{"formula": "In3AlP3As", "sg": "Pmm2", "case": "on the lattice of Ga3AlP3As", "xc": "HSE06 hybrid DFT", "mean nearest-neighbor separation [Å]": 2.365, "average In-site bond length (4 nearest neighbors) [Å]": 2.423}
{"formula": "SnCl2", "sg": "C2/m", "case": "+2.4% biaxial strain in the (100) plane, other dimensions held", "xc": "r²SCAN+rVV10", "mean nearest-neighbor separation [Å]": 2.738, "shortest Cl nearest-neighbour distance [Å]": 2.617, "distance from Cl to its farthest first-shell neighbor [Å]": 2.947}